Calculated properties

Task: estimate the r2SCAN+U result for VMn₂LiO₆ in R3, rhombohedral.
Answer: cell volume per atom 9 Å3/atom